Simulation summary

- (001)-oriented t-LaNbO₄ surface, 14.7 Å thick layer: MACE-MPA-0 (machine-learned potential) E_surf 0.68 J/m²
- (001)-oriented Ga₂Al₂GeO₈ surface (C2/m, no. 12), 15.2 Å thick layer: r2SCAN+D3(BJ) E_vac − E_CBM 4.84 eV
- (0001)-oriented PbTi₃ surface (P6₃/mmc, no. 194), 4.7 Å thick layer: rSCAN vacuum work function 4.32 eV
- pyrite-type PtP₂: HSE06 calculated band gap Eg 1.81 eV
- YInN₂ (P4/mmm, no. 123), point defect Ti_In, sublattice concentration 1/8: PBE lattice parameter a 3.426 Å, cell parameter along the c axis 4.788 Å, ⟨d⟩ from the doped site to its 6 NNs 2.265 Å, relative change in mean atomic volume 0.067 %
- HfTiCl₈ (P2, no. 3), point defect Nb_Ti, sublattice concentration 1/4: HSE06+D3(BJ)-ATM calculated widest band gap in the vicinity of the Fermi level 2.211 eV, calculated ε(lowest unoccupied) − ε(highest occupied) 1.406 eV, total magnetization of the cell 1 Bohr magnetons, max. atomic spin moment ms 0.577 Bohr magnetons
- InGa3Al2N6 (P3m1), neutral N vacancy (site 4 of 6), 36-atom cell, from the pure elements: r2SCAN (remark: doubtful: it includes the strain energy of another functional's geometry) formation energy 4.62 eV
- In₆Te₂SeS₃ (Cm, no. 8): r2SCAN+D4 cell volume per atom 30.4 Å3/atom
- MgGeO₂ (Pm, no. 6): PBEsol (remark: doubtful) cell parameter along the c axis 6.621 Å
- Na₃SbO₄ (P2/c, no. 13): PBE calculated widest band gap in the vicinity of the Fermi level 2.118 eV, calculated ε(lowest unoccupied) − ε(highest occupied) 2.118 eV
- Nb₂As₃P, thin film exposing the (010) face, film thickness ~8 Å, plane indexed on the ordered lattice, Sb replacing the outermost As atoms: PBEsol vacuum work function 4.50 eV
- In3P2Sb (Imm2), (010) surface, 12.9 Å film: PBEsol E_surf 0.68 J/m²
- rock-salt KCl (Fm-3m), (001) surface, 9.3 Å film: LDA ionization potential 6.41 eV [experimental value: KCl (Fm-3m): ionisation energy 8.72 eV (photoelectric threshold)]
- Rb2PdAgF6 (I4/mmm): PET-MAD-S 1.6 (machine-learned potential) compression modulus 62 GPa
- CeLaTe6 (Amm2): PBE+D3(BJ) (remark: doubtful) near-Fermi-level density of states (DOS, window half-width ≈ 0.2 eV) 0.627 states/eV per atom, spin polarization P close to the Fermi level 59.33 %
- BiSb₃Se₃Te₃ (Cm, no. 8), point defect As_Se (site 2 of 3), sublattice concentration 1/9: PBE+D3(BJ) energy of substitution 0.92 eV
- (110)-oriented HfTi₂Fe surface (P4/mmm, no. 123), 8.4 Å thick layer: LDA (remark: doubtful) near-Fermi-level density of states (DOS, window half-width ≈ 0.2 eV) 1.042 states/eV per atom
- Sc₂Al (P6₃/mmc, no. 194): PBE lattice parameter a 4.900 Å, cell parameter along the c axis 6.162 Å, density 3.030 g/cc, mean nearest-neighbor separation 2.913 Å, min. internuclear distance 2.829 Å [experimental value: a = 4.888, c = 6.166 Å (Ni2In type, powder, X-ray diffraction)]
- L11 NiCu, neutral point defect v_Cu, simulation box of 32 atoms: PBEsol (remark: doubtful) near-Fermi-level density of states (DOS, window half-width ≈ 0.4 eV) 0.997 states/eV per atom
- Zr3Ti2Si3 (P63/mcm), neutral Si interstitial, 32-atom cell, from the pure elements: SevenNet-l3i5 (machine-learned potential) formation energy 0.36 eV
- SrPbTi₂O₆ (P4/mmm, no. 123): SevenNet-l3i5 (machine-learned potential) cell volume per atom 12.4 Å3/atom
- (112̄0)-oriented GaAl₄As₅ surface (R3m, no. 160), 6.1 Å thick layer: LDA ionization potential 5.36 eV
- (100)-oriented SnO₂ surface (P4₂/nmc, no. 137), 14.4 Å thick layer: r2SCAN calculated band gap Eg 0.78 eV [experimental value: SnO2 (P42/mnm): band gap 3.6 eV (n-type)]
- (110)-oriented chalcopyrite AgGaS₂ surface (I4̄2d, no. 122), 6.1 Å thick layer: r2SCAN E_surf 0.47 J/m²
- W2MoSi6 (Fmmm), (100) surface, 4.5 Å film: SevenNet-0 (machine-learned potential) E_surf 1.37 J/m²
- BaAl₂TiO₆ (R3̄, no. 148): PBE cell volume per atom 13.9 Å3/atom
- LiAlO2 (P41212), (001) surface, 4.7 Å film: PBE ionization potential 6.07 eV
- Sn₂BiSb₃Te₈ (Pm, no. 6), ultrathin sheet, 1 layer thick: rev-vdW-DF2 mean nearest-neighbor separation 3.066 Å, z_max − z_min of the atomic positions 11.23 Å, lattice parameter a 4.355 Å, b lattice parameter 7.552 Å
- Pb6S5Se (C2/m), (100) surface, 6.4 Å film: r2SCAN vacuum work function 4.25 eV
- TaSnSe₄ (P2/m, no. 10), ultrathin sheet, 1 layer thick: LDA vacuum work function 5.48 eV
- VSnSe4 (P2/m), neutral Sn-on-V antisite, 24-atom cell, from the pure elements: SevenNet-0 (machine-learned potential) (remark: doubtful: it includes the strain energy of another functional's geometry) formation energy 1.36 eV
- (110)-oriented SnS₂ surface (I4̄2d, no. 122), 12.2 Å thick layer: PBEsol E_surf 0.59 J/m²